Within DD-PBE0, self-trapped holes (a peroxide at charge +2) in amorphous InGaZnO4 of low density (5.53 g/cm³) (on atoms within a few Å of an O site at the top of the valence band, originally bonded to Zn at 1.89 Å, Zn at 1.91 Å, In at 2.13 Å) (remark: a learned potential made the glass; not checked against measurements, and a related check on crystals missed; a single hole may be bound too weakly; one site in one model) is found to have a transition level ε(2+/+) measured down from the CBM of 2.26 eV, a transition level ε(+/0) measured down from the CBM of 2.29 eV, a transition level ε(2+/+) measured from the VBM of 1.22 eV and a transition level ε(+/0) measured from the VBM of 1.19 eV.